LiTlNpSe₃ [Cmcm, orthorhombic] was studied in r2SCAN+rVV10, where its magnetic moment equals 0.50 μB per atom. Within r2SCAN+U, Tl2Cu(CO3)2 [P21/c] is found to have a magnetic moment of 0.00 μB per atom. Within DFT-r2SCAN, MgIrZn [Imma, orthorhombic] is found to have a magnetic moment of 0.00 μB per atom. Hf5Mn4Al [P4/mmm] was studied in DFT-r2SCAN, where its magnetic moment equals 0.00 μB per atom. Mn₆Ru₆Ga₃Ge [R3̄m, rhombohedral] was studied in DFT-r2SCAN, where its magnetic moment equals 0.00 μB per atom. Co₄Ga₃Al [P4/mmm, tetragonal] was studied in DFT-r2SCAN, where its magnetic moment equals 0.00 μB per atom. Fe₆CoRh [P4/mmm, tetragonal] was studied in DFT-r2SCAN, where its magnetic moment equals 2.41 μB per atom. Sc11Cu4Zn9 [Cmmm] was studied in DFT-r2SCAN, where its magnetic moment equals 0.00 μB per atom.